First-principles data

With rMS-RPBEl, we obtain for AgAlSeS (space group I2₁2₁2₁) an E_form of -0.63 eV per atom.
With DFT-HSE06, we obtain for Cd₆Te₅Se (space group Cm) a volume of 34.2 Å³/atom.
Calculations on TiIrRh₂ (space group P4/mmm) with HSEsol yield a volume of 13.6 Å³/atom.
With r2SCAN+D4, we obtain for KSrTlCl₆ (space group P312) a direction-averaged optical dielectric constant of 2.731 and a static refractive index n(0) averaged over directions of 1.653.
With DFT-PBEsol, we obtain for InTaSe4 (space group P2/c) (+2% uniaxial strain along [100]) a volume of 24.3 Å³/atom.
With DFT-r2SCAN, we obtain for LiCuIn₂Te₂Se₂ (space group Fmm2) (remark: doubtful) a conduction-band effective mass of 0.20 m₀.
Calculations on MoPt₂Au (space group P4/mmm) (fixed MoPt₂Cu cell) with SevenNet-l3i5 (machine-learned potential) (remark: without LO-TO splitting) yield a highest-frequency Γ mode without LO–TO splitting of 316 cm^-1.
With MS2, we obtain for PtAlSi (space group P4/nmm) a density of states N(E) averaged over approximately E_F ± 0.2 eV of 0.349 states/eV per atom.
When unstrained BaSiO3 (orthorhombic, P212121) is measured, the density is 4.399 g/cm³ (298 K). Calculations on 9R-BaSiO₃ ((112̄0)-plane biaxial strain: +1.2%) with DFT-r2SCAN yield a unit-cell edge length c of 20.21 Å, a density of 5.879 g/cc, a mean NN distance of 2.012 Å, a distance from silicon to the closest atom in its first coordination shell of 1.796 Å, a longest center-to-vertex distance in the Si coordination polyhedron of 1.894 Å and an ε_⊥ (normal to the (112̄0) plane) of -0.600 %.
With HSE06+D3(BJ), we obtain for Sc2SiGeS6 (space group R3) (on the lattice of Sc2SiGeSe6) a lowest zone-center optical phonon frequency (negative if imaginary) of 103.2 cm^-1.
With TM, we obtain for chalcopyrite BeGeN₂ ((001)-plane biaxial strain: +1.6%) a strain energy of 4.111 meV atom⁻¹ and an average in-plane normal stress (+ tensile, − compressive) of 4.705 GPa.
Calculations on ScTiInAl (space group I4/mmm) (fixed ZrScInAl cell) with DFT-PBEsol (remark: without LO-TO splitting) yield a highest-frequency Γ mode without LO–TO splitting of 281 cm^-1.